DFT results

compound & case & method & remark & formation enthalpy [eV] \\
\hline
RhTeBr & neutral Te_Br center in a sheet, 36-site supercell, all Δμ = 0 relative to the elemental phases & GGA-PBEsol & doubtful & 1.19 \\